{"formula": "ScCu4ZnAl2", "sg": "P4/mmm", "case": "Si on the Al site (Si_Al) (8-fold site), on 1 of 8 sublattice sites", "xc": "BEEF-vdW", "density of states within about 0.4 eV of the Fermi level [states/eV per atom]": 0.397}
{"formula": "CuAl2O4", "sg": "I4_1/amd", "case": "Se on the Cu site (Se_Cu), on 1 of 4 sublattice sites", "xc": "GGA-PBEsol", "substitution energy [eV]": 1.80}
{"formula": "PdSeICl", "sg": "P-1", "case": "two-dimensional structure, 2-layer-thick film", "xc": "HSE", "remark": "doubtful: the cells may differ in a second way, such as a distortion that only some of them made, so their differences needn't come from the stated change", "computed band gap [eV]": 1.83}
{"formula": "Mg3MnSn2Br18", "sg": "P-1", "xc": "GGA-PBEsol", "remark": "doubtful: it relaxed to a cell whose proportions differ from the given one's by over 8%", "formation energy [eV/atom]": -1.03}
{"formula": "Sc3RhGaAl2Sn2", "sg": "Amm2", "case": "(010) surface plane, 12.0 Å thick", "xc": "r2SCAN+rVV10", "surface energy [J/m2]": 1.27}
{"formula": "MgCu2SiS4", "sg": "I-42m", "case": "Sb on the Si site (Sb_Si), on 1 of 4 sublattice sites", "xc": "MACE-MPA-0 (machine-learned potential)", "substitution energy [eV]": 2.17}
{"formula": "KAgSe", "sg": "P4/nmm", "case": "(100) surface plane, 13.3 Å thick", "xc": "MACE-MPA-0+D3(BJ) (machine-learned potential)", "surface energy [J/m2]": 0.58}
{"formula": "Ba2BiTaO6", "sg": "C2/m", "case": "As substituting for Bi, 1 in 4", "xc": "r²SCAN", "lattice constant a [Å]": 10.57, "lattice constant b [Å]": 6.055, "lattice constant c [Å]": 6.097, "mean distance from the doped site to its 6 nearest neighbours [Å]": 2.347, "change in volume per atom [%]": 0.314}
{"formula": "ScPtGa", "sg": "Pnma", "case": "(010) surface plane, 6.5 Å thick", "xc": "HSE", "remark": "doubtful: it includes the strain energy of another functional's geometry", "surface energy [J/m2]": 1.71}
{"formula": "SrPd2Ga", "sg": "P6_3/mmc", "case": "(10-10) surface plane, 7.5 Å thick", "xc": "SOGGA", "remark": "doubtful: it includes the strain energy of another functional's geometry", "surface energy [J/m2]": 1.32}
{"formula": "SrPd2Bi2", "sg": "P-1", "case": "Sb on the Bi site (Sb_Bi) (5-fold site), on 1 of 12 sublattice sites", "xc": "HSE", "substitution energy [eV]": -0.56}
{"formula": "AgIn4", "sg": "I4/mmm", "case": "(110) surface, 7.0 Å film", "xc": "WC", "work function [eV]": 3.95}
{"formula": "cubic perovskite BaFeO3", "case": "Co on the Fe site (Co_Fe), on 1 of 7 sublattice sites", "xc": "r²SCAN", "density of states within about 0.4 eV of the Fermi level [states/eV per atom]": 0.163, "spin polarisation near the Fermi level [%]": 15.36, "net spin moment of the cell [μB]": 25, "largest spin moment on one atom [μB]": 3.132}
{"formula": "PbGe2F6", "sg": "C2/m", "case": "neutral F vacancy (V_F) (site 1 of 2), 36-atom supercell", "xc": "LAK", "net spin moment of the cell [μB]": 1, "largest spin moment on one atom [μB]": 0.204}
{"formula": "Sc3Zr3MnSb2", "sg": "P-62m", "xc": "r2SCAN+rVV10", "density of states within about 0.4 eV of the Fermi level [states/eV per atom]": 0.841, "spin polarisation near the Fermi level [%]": 33.83, "largest spin moment on one atom [μB]": 3.021}
{"formula": "Ca9Te2SeC9", "sg": "P-62m", "xc": "r²SCAN", "onset of strong absorption (10 per μm) [eV]": 2.249, "reflectance at 589 nm [%]": 26.88, "refractive index at 589 nm": 3.151, "extinction coefficient at 589 nm": 0.089, "refractive index at 193 nm": 1.963, "extinction coefficient at 193 nm": 1.750}
{"formula": "Sc3Au2Ga4", "sg": "C2/m", "case": "(001) surface plane, 14.6 Å thick", "xc": "HSE", "work function [eV]": 4.15}
{"formula": "Sc2Se3", "sg": "R-3m", "case": "two-dimensional structure, 3-layer-thick film", "xc": "HSE06+D3", "electron affinity [eV]": 4.70}
{"formula": "Na10AsPO8Te2", "sg": "P-4m2", "xc": "HSE", "density [g/cm³]": 2.769, "mean distance to the nearest neighbour [Å]": 2.048, "lattice constant a [Å]": 7.370, "lattice constant c [Å]": 7.939, "mean distance from P to its 4 nearest neighbours [Å]": 1.547, "mean distance from As to its 4 nearest neighbours [Å]": 1.688}
{"formula": "chalcopyrite Ga0.5Al0.5As", "case": "(110) surface plane, 18.0 Å thick", "xc": "GGA-PBEsol", "surface energy [J/m2]": 0.77}
{"formula": "RhCo5Ni2", "sg": "Pmmn", "case": "(100) surface, 6.0 Å film", "xc": "HSE", "work function [eV]": 4.59}
{"formula": "Cr3Si-type Nb3Pt", "case": "Hf on the Pt site (Hf_Pt), on 1 of 8 sublattice sites", "xc": "r2SCAN+SOC", "density of states within about 0.4 eV of the Fermi level [states/eV per atom]": 0.942}
{"formula": "MgSn3O4", "sg": "C2/m", "xc": "rVV10", "bulk modulus [GPa]": 34}
{"formula": "Sc2CuSe", "sg": "Cmcm", "xc": "rVV10", "density of states within about 0.2 eV of the Fermi level [states/eV per atom]": 0.688}